Simulation summary

Q: What does hybrid DFT (HSE06) give for oxygen interstitial near the heterointerface of an amorphous ZrO₂ film on amorphous Al₂O₃ (a-ZrO₂ side, 2.7 Å from interface 1, nearest neighbors 1 Al and 1 O (q = +2), 3 Al (q = -2)) (remark: one site in one model; includes a wider rearrangement of the stack; the defect moves or rebonds away from this site; its depth differs with its charge; this method missed its lab check)?
A: The ε(+1/0) − E_VBM, a-ZrO₂ is 1.04 eV, the E_CBM(a-ZrO₂) − ε(+1/0) is 4.02 eV, the ε(+1/0) − E_VBM, a-Al₂O₃ is 1.09 eV and the E_CBM(a-Al₂O₃) − ε(+1/0) is 4.35 eV.